| Formula | Space group | Case | Functional | Result |
|---|---|---|---|---|
| monoclinic HfNbNiSi2 | C2/m, No. 12 | Co substituting for Ni, 1 in 6 | HSE06 hybrid DFT | density of states within about 0.4 eV of the Fermi level 0.374 states/eV per atom |
| Pd3In | Pm-3m | - | r2SCAN-L | density of states within about 0.4 eV of the Fermi level 0.719 states/eV per atom |
| beta1-Cu3Al | Fm-3m | Cr substituting for Cu (next to 4 Al and 4 Cu), 1 in 24 | AM05 | density of states within about 0.4 eV of the Fermi level 0.320 states/eV per atom; spin polarisation near the Fermi level -14.62 %; largest spin moment on one atom 2.820 μB |
| Ca3Au4Zn7 | P-1 | neutral Au vacancy (5-fold site), 28-atom cell | HSE06 hybrid DFT | density of states within about 0.4 eV of the Fermi level 0.351 states/eV per atom |
| Ti5Ge3N | P63/mcm | neutral Ti vacancy (8-fold site), 36-atom cell | r2SCAN+D3(BJ)-ATM | density of states within about 0.4 eV of the Fermi level 0.581 states/eV per atom |
| D022 TaAl3 | I4/mmm, No. 139 | Ti substituting for Al (site 1 of 2), 3.7% Ti | r2SCAN meta-GGA | density of states within about 0.4 eV of the Fermi level 0.218 states/eV per atom |
| rocksalt TiC | - | Gd substituting for Ti, 1 in 16 | HSE06 hybrid DFT | density of states within about 0.4 eV of the Fermi level 0.119 states/eV per atom; spin polarisation near the Fermi level 1.60 %; net spin moment of the cell 6.879 μB; largest spin moment on one atom 6.881 μB |
| orthorhombic SiSn | Fmmm, No. 69 | - | optB86b-vdW | density of states within about 0.4 eV of the Fermi level 0.146 states/eV per atom |